Simulation summary

DFT-r2SCAN run on a-InGaZnO (In:Ga:Zn = 2:1:2), In atom (bonded to 5 O; to 6 O without the defect; 2.37 Å from the defect) at an O vacancy holding one H (charge +1; as H on metal; the missing O was bonded to 3 In and 1 Ga; nearest metals Ga at 1.8 Å, In at 2.4 Å, In at 2.5 Å, In at 2.5 Å and Ga at 3.6 Å) (remark: not checked against measurements; a learned potential made the glass; without the cell's charged background, about 0.2 eV higher per unit of positive charge; with the core hole its sign may differ) finished: In 1s BE shift (initial state only) vs. mean In BE of the defect-free film = -0.05 eV, initial-state In 1s core-level binding energy shift relative to the same atom in the defect-free structure = 0.34 eV
DFT-r2SCAN run on In-Zn-O in the amorphous phase (In:Zn at. ratio 5:1), In atom (bonded to 5 O; to 6 O without the defect; 2.61 Å from the defect) at an O vacancy holding two H (charge +2; as one H on metal and a hydroxyl; the missing O was bonded to 4 In and 1 Zn; nearest metals Zn at 2.0 Å, In at 2.3 Å, In at 2.6 Å, In at 2.7 Å and In at 2.8 Å) (remark: not checked against measurements; a learned potential made the glass; without the cell's charged background, about 0.2 eV higher per unit of positive charge; with the core hole its sign may differ) finished: In 1s BE shift (initial state only) vs. mean In BE of the defect-free film = 0.21 eV, initial-state In 1s core-level binding energy shift relative to the same atom in the defect-free structure = 0.38 eV
DFT-r2SCAN run on InGaZnO4 in a low-density amorphous state at 5.24 g/cm³, In atom (bonded to 6 O; to 5 O without the defect; 3.34 Å from the defect) at an O vacancy (charge +2; the missing O was bonded to 2 In and 2 Zn; nearest metals Zn at 2.3 Å, In at 2.5 Å, Zn at 3.1 Å, Ga at 3.3 Å and In at 3.3 Å) (remark: not checked against measurements; a learned potential made the glass; without the cell's charged background, about 0.2 eV higher per unit of positive charge; with the core hole its sign may differ) finished: In 1s BE shift (initial state only) vs. mean In BE of the defect-free film = 0.87 eV, initial-state In 1s core-level binding energy shift relative to the same atom in the defect-free structure = 0.35 eV
DFT-r2SCAN run on amorphous In-Zn oxide (In:Zn = 1:5), In atom (bonded to 6 O; 3.96 Å from the defect) at interstitial H (charge -1; as a hydroxyl; nearest metals Zn at 2.3 Å, Zn at 2.3 Å, In at 2.5 Å, Zn at 2.6 Å and Zn at 2.6 Å) (remark: not checked against measurements; a learned potential made the glass; it may ionize in a larger cell; metals trap two of the electrons, and in HSE06 such forms are almost never as stable as charge +1; includes a lasting rearrangement of the glass; without the cell's charged background, about 0.2 eV higher per unit of positive charge; with the core hole its sign may differ) finished: In 1s BE shift (initial state only) vs. mean In BE of the defect-free film = 0.07 eV, initial-state In 1s core-level binding energy shift relative to the same atom in the defect-free structure = 0.00 eV
DFT-r2SCAN run on In2O3 in the amorphous phase, In atom (bonded to 5 O; 3.93 Å from the defect) at an O vacancy (charge 0; the missing O was bonded to 4 In; nearest metals In at 1.6 Å, In at 1.8 Å, In at 2.2 Å, In at 2.5 Å and In at 3.6 Å) (remark: not checked against measurements; a learned potential made the glass; with the core hole its sign may differ) finished: In 1s BE shift (initial state only) vs. mean In BE of the defect-free film = 0.23 eV, initial-state In 1s core-level binding energy shift relative to the same atom in the defect-free structure = 0.08 eV
DFT-r2SCAN run on a-InGaZnO (In:Ga:Zn = 1:3:6), In atom (bonded to 5 O; 3.29 Å from the defect) at interstitial H (charge -1; as H on metal; nearest metals Ga at 1.6 Å, Ga at 2.3 Å, Zn at 2.6 Å, Zn at 3.1 Å and Zn at 3.3 Å) (remark: not checked against measurements; a learned potential made the glass; usually not the lowest form at this charge; without the cell's charged background, about 0.2 eV higher per unit of positive charge; with the core hole its sign may differ) finished: In 1s BE shift (initial state only) vs. mean In BE of the defect-free film = 0.25 eV, initial-state In 1s core-level binding energy shift relative to the same atom in the defect-free structure = 0.03 eV
DFT-r2SCAN run on amorphous In-Ga-Zn oxide (In:Ga:Zn = 2:1:3), In atom (bonded to 5 O; to 4 O without the defect; 3.79 Å from the defect) at interstitial H (charge -1; as H on metal; nearest metals Zn at 1.6 Å, Zn at 1.9 Å, Zn at 2.8 Å, Zn at 3.0 Å and In at 3.1 Å) (remark: not checked against measurements; a learned potential made the glass; the structure isn't a minimum in HSE06; usually not the lowest form at this charge; without the cell's charged background, about 0.2 eV higher per unit of positive charge; with the core hole its sign may differ) finished: In 1s BE shift (initial state only) vs. mean In BE of the defect-free film = 0.19 eV, initial-state In 1s core-level binding energy shift relative to the same atom in the defect-free structure = -0.21 eV
DFT-r2SCAN run on a-InGaZnO (In:Ga:Zn = 5:1:3), In atom (bonded to 5 O; 3.46 Å from the defect) at an O vacancy holding two H (charge 0; as two H on metals; the missing O was bonded to 3 In and 1 Zn; nearest metals In at 2.0 Å, In at 2.5 Å, Zn at 2.5 Å, In at 2.7 Å and In at 2.8 Å) (remark: not checked against measurements; a learned potential made the glass; includes a lasting rearrangement of the glass; with the core hole its sign may differ) finished: In 1s BE shift (initial state only) vs. mean In BE of the defect-free film = -0.28 eV, initial-state In 1s core-level binding energy shift relative to the same atom in the defect-free structure = 0.09 eV
DFT-r2SCAN run on a-InGaZnO (In:Ga:Zn = 3:1:1), In atom (bonded to 6 O; 3.90 Å from the defect) at interstitial H (charge +1; as a hydroxyl; nearest metals In at 2.5 Å, Ga at 2.6 Å, In at 2.7 Å, In at 2.7 Å and In at 2.8 Å) (remark: not checked against measurements; a learned potential made the glass; without the cell's charged background, about 0.2 eV higher per unit of positive charge; with the core hole its sign may differ) finished: In 1s BE shift (initial state only) vs. mean In BE of the defect-free film = -0.09 eV, initial-state In 1s core-level binding energy shift relative to the same atom in the defect-free structure = 0.07 eV
DFT-r2SCAN run on In-Zn-O in the amorphous phase (In:Zn at. ratio 2:1), In atom (bonded to 6 O; 3.79 Å from the defect) at interstitial H (charge +1; as a hydroxyl; nearest metals Zn at 2.3 Å, In at 2.6 Å, In at 2.6 Å, Zn at 2.6 Å and In at 2.9 Å) (remark: not checked against measurements; a learned potential made the glass; without the cell's charged background, about 0.2 eV higher per unit of positive charge; with the core hole its sign may differ) finished: In 1s BE shift (initial state only) vs. mean In BE of the defect-free film = 0.13 eV, initial-state In 1s core-level binding energy shift relative to the same atom in the defect-free structure = -0.05 eV
DFT-r2SCAN run on a-InGaZnO (In:Ga:Zn = 1:2:1), In atom (neighbours O at 2.06, 2.12, 2.18, 2.31 and 2.63 Å; H at 1.76 Å; nearest metal Ga at 3.12 Å; 1.76 Å from the defect) at an O vacancy holding two H (charge +2; as one H on metal and a hydroxyl; the missing O was bonded to 2 In, 1 Ga and 1 Zn; nearest metals Zn at 2.0 Å, Ga at 2.1 Å, In at 2.5 Å, In at 2.9 Å and Ga at 3.2 Å) (remark: not checked against measurements; a learned potential made the glass; without the cell's charged background, about 0.2 eV higher per unit of positive charge; with the core hole its sign may differ) finished: In 1s BE shift (initial state only) vs. mean In BE of the defect-free film = 0.20 eV, initial-state In 1s core-level binding energy shift relative to the same atom in the defect-free structure = 0.28 eV
DFT-r2SCAN run on In-Zn-O in the amorphous phase (In:Zn at. ratio 1:3), In atom (bonded to 6 O; 2.53 Å from the defect) at interstitial H (charge +1; as a hydroxyl; nearest metals Zn at 2.4 Å, Zn at 2.4 Å, Zn at 2.4 Å, In at 2.5 Å and In at 2.7 Å) (remark: not checked against measurements; a learned potential made the glass; without the cell's charged background, about 0.2 eV higher per unit of positive charge; with the core hole its sign may differ) finished: In 1s BE shift (initial state only) vs. mean In BE of the defect-free film = 0.17 eV, initial-state In 1s core-level binding energy shift relative to the same atom in the defect-free structure = 0.11 eV
DFT-r2SCAN run on a-InGaZnO (In:Ga:Zn = 1:1:4), In atom (bonded to 5 O; 2.47 Å from the defect) at interstitial H (charge +1; as a hydroxyl; nearest metals In at 2.5 Å, Zn at 2.5 Å, Zn at 2.5 Å, Zn at 2.7 Å and In at 2.8 Å) (remark: not checked against measurements; a learned potential made the glass; includes a lasting rearrangement of the glass; without the cell's charged background, about 0.2 eV higher per unit of positive charge; with the core hole its sign may differ) finished: In 1s BE shift (initial state only) vs. mean In BE of the defect-free film = -0.06 eV, initial-state In 1s core-level binding energy shift relative to the same atom in the defect-free structure = 0.09 eV
DFT-r2SCAN run on a-InGaZnO (In:Ga:Zn = 1:1:2), In atom (bonded to 5 O; 2.53 Å from the defect) at interstitial H (charge -1; as a hydroxyl; nearest metals In at 2.5 Å, In at 2.6 Å, In at 2.8 Å, Zn at 2.8 Å and Ga at 3.0 Å) (remark: not checked against measurements; a learned potential made the glass; metals trap two of the electrons, and in HSE06 such forms are almost never as stable as charge +1; includes a lasting rearrangement of the glass; without the cell's charged background, about 0.2 eV higher per unit of positive charge; with the core hole its sign may differ) finished: In 1s BE shift (initial state only) vs. mean In BE of the defect-free film = 0.04 eV, initial-state In 1s core-level binding energy shift relative to the same atom in the defect-free structure = 0.17 eV
DFT-r2SCAN run on In-Ga-O in the amorphous phase (In:Ga at. ratio 3:1), In atom (bonded to 6 O; 3.86 Å from the defect) at an O vacancy holding two H (charge 0; as two H on metals; the missing O was bonded to 3 In; nearest metals In at 1.9 Å, In at 2.1 Å, In at 2.1 Å, In at 3.7 Å and In at 3.7 Å) (remark: not checked against measurements; a learned potential made the glass; with the core hole its sign may differ) finished: In 1s BE shift (initial state only) vs. mean In BE of the defect-free film = -0.27 eV, initial-state In 1s core-level binding energy shift relative to the same atom in the defect-free structure = 0.04 eV
DFT-r2SCAN run on a-InGaZnO (In:Ga:Zn = 10:1:1), In atom (bonded to 6 O; 3.98 Å from the defect) at interstitial H (charge -1; as H on metal; nearest metals In at 1.9 Å, In at 1.9 Å, In at 2.4 Å, Zn at 2.7 Å and In at 3.0 Å) (remark: not checked against measurements; a learned potential made the glass; usually not the lowest form at this charge; without the cell's charged background, about 0.2 eV higher per unit of positive charge; with the core hole its sign may differ) finished: In 1s BE shift (initial state only) vs. mean In BE of the defect-free film = -0.19 eV, initial-state In 1s core-level binding energy shift relative to the same atom in the defect-free structure = 0.03 eV
DFT-r2SCAN run on amorphous In-Ga-Zn oxide (In:Ga:Zn = 5:1:6), In atom (with a share of the trapped electrons; neighbours O at 2.13, 2.17 and 2.25 Å; nearest metal Zn at 2.64 Å; 1.4 Å from the defect) at an O vacancy (charge 0; the missing O was bonded to 2 In and 2 Zn; nearest metals In at 1.4 Å, Zn at 2.2 Å, Zn at 2.6 Å, Zn at 2.6 Å and In at 2.7 Å) (remark: not checked against measurements; a learned potential made the glass; with the core hole its sign may differ) finished: In 1s BE shift (initial state only) vs. mean In BE of the defect-free film = 0.47 eV, initial-state In 1s core-level binding energy shift relative to the same atom in the defect-free structure = 0.18 eV
DFT-r2SCAN run on amorphous In-Ga-Zn oxide (In:Ga:Zn = 4:1:1), In atom (bonded to 5 O; 3.78 Å from the defect) at an O vacancy (charge +2; the missing O was bonded to 3 In and 1 Zn; nearest metals In at 2.3 Å, In at 2.4 Å, In at 2.4 Å, Zn at 2.7 Å and Ga at 3.6 Å) (remark: not checked against measurements; a learned potential made the glass; includes a lasting rearrangement of the glass; without the cell's charged background, about 0.2 eV higher per unit of positive charge; with the core hole its sign may differ) finished: In 1s BE shift (initial state only) vs. mean In BE of the defect-free film = -0.38 eV, initial-state In 1s core-level binding energy shift relative to the same atom in the defect-free structure = -0.09 eV
DFT-r2SCAN run on In-Ga-O in the amorphous phase (In:Ga at. ratio 2:1), In atom (bonded to 5 O; to 6 O without the defect; 3.65 Å from the defect) at an O vacancy holding one H (charge +1; as H on metal; the missing O was bonded to 2 In and 1 Ga; nearest metals In at 2.0 Å, In at 2.1 Å, Ga at 2.8 Å, In at 3.1 Å and Ga at 3.2 Å) (remark: not checked against measurements; a learned potential made the glass; includes a lasting rearrangement of the glass; without the cell's charged background, about 0.2 eV higher per unit of positive charge; with the core hole its sign may differ) finished: In 1s BE shift (initial state only) vs. mean In BE of the defect-free film = -0.12 eV, initial-state In 1s core-level binding energy shift relative to the same atom in the defect-free structure = 0.02 eV
DFT-r2SCAN run on In-Ga-O in the amorphous phase (In:Ga at. ratio 1:1), In atom (bonded to 6 O; 3.98 Å from the defect) at an O vacancy holding two H (charge 0; as two H on metals; the missing O was bonded to 2 In and 1 Ga; nearest metals Ga at 1.9 Å, In at 2.1 Å, In at 2.2 Å, Ga at 3.6 Å and In at 3.7 Å) (remark: not checked against measurements; a learned potential made the glass; with the core hole its sign may differ) finished: In 1s BE shift (initial state only) vs. mean In BE of the defect-free film = 0.62 eV, initial-state In 1s core-level binding energy shift relative to the same atom in the defect-free structure = 0.06 eV
DFT-r2SCAN run on In-Ga-O in the amorphous phase (In:Ga at. ratio 1:2), In atom (bonded to 5 O; to 6 O without the defect; 2.97 Å from the defect) at interstitial H (charge -1; as H on metal; nearest metals Ga at 1.5 Å, In at 3.0 Å, In at 3.0 Å, Ga at 3.1 Å and Ga at 3.2 Å) (remark: not checked against measurements; a learned potential made the glass; usually not the lowest form at this charge; without the cell's charged background, about 0.2 eV higher per unit of positive charge; with the core hole its sign may differ) finished: In 1s BE shift (initial state only) vs. mean In BE of the defect-free film = 0.18 eV, initial-state In 1s core-level binding energy shift relative to the same atom in the defect-free structure = 0.15 eV
DFT-r2SCAN run on amorphous In-Ga-Zn oxide (In:Ga:Zn = 3:2:1), In atom (bonded to 5 O; 3.89 Å from the defect) at an O vacancy holding one H (charge -1; as H on metal; the missing O was bonded to 2 In and 2 Ga; nearest metals Ga at 2.0 Å, In at 2.1 Å, In at 2.2 Å, Ga at 2.2 Å and In at 3.5 Å) (remark: not checked against measurements; a learned potential made the glass; metals trap two of the electrons, and in HSE06 such forms are almost never as stable as charge +1; without the cell's charged background, about 0.2 eV higher per unit of positive charge; with the core hole its sign may differ) finished: In 1s BE shift (initial state only) vs. mean In BE of the defect-free film = 0.26 eV, initial-state In 1s core-level binding energy shift relative to the same atom in the defect-free structure = -0.04 eV
DFT-r2SCAN run on a-InGaZnO (In:Ga:Zn = 3:1:2), In atom (bonded to 6 O; 3.12 Å from the defect) at interstitial H (charge +1; as a hydroxyl; nearest metals Zn at 2.3 Å, Ga at 2.4 Å, Zn at 2.7 Å, In at 2.8 Å and Ga at 2.9 Å) (remark: not checked against measurements; a learned potential made the glass; without the cell's charged background, about 0.2 eV higher per unit of positive charge; with the core hole its sign may differ) finished: In 1s BE shift (initial state only) vs. mean In BE of the defect-free film = 0.14 eV, initial-state In 1s core-level binding energy shift relative to the same atom in the defect-free structure = 0.09 eV
DFT-r2SCAN run on In-Zn-O in the amorphous phase (In:Zn at. ratio 1:1), In atom (bonded to 5 O; 3.05 Å from the defect) at interstitial H (charge -1; as a hydroxyl; nearest metals In at 2.6 Å, In at 2.6 Å, Zn at 2.7 Å, In at 2.7 Å and Zn at 2.7 Å) (remark: not checked against measurements; a learned potential made the glass; the structure isn't a minimum in HSE06; it may ionize in a larger cell; metals trap two of the electrons, and in HSE06 such forms are almost never as stable as charge +1; includes a lasting rearrangement of the glass; without the cell's charged background, about 0.2 eV higher per unit of positive charge; with the core hole its sign may differ) finished: In 1s BE shift (initial state only) vs. mean In BE of the defect-free film = 0.41 eV, initial-state In 1s core-level binding energy shift relative to the same atom in the defect-free structure = -0.16 eV
DFT-r2SCAN run on In-Ga-O in the amorphous phase (In:Ga at. ratio 1:5), In atom (bonded to 5 O; 3.35 Å from the defect) at interstitial H (charge -1; as H on metal; nearest metals Ga at 1.5 Å, Ga at 2.8 Å, Ga at 3.1 Å, Ga at 3.3 Å and In at 3.4 Å) (remark: not checked against measurements; a learned potential made the glass; usually not the lowest form at this charge; without the cell's charged background, about 0.2 eV higher per unit of positive charge; with the core hole its sign may differ) finished: In 1s BE shift (initial state only) vs. mean In BE of the defect-free film = 0.29 eV, initial-state In 1s core-level binding energy shift relative to the same atom in the defect-free structure = -0.07 eV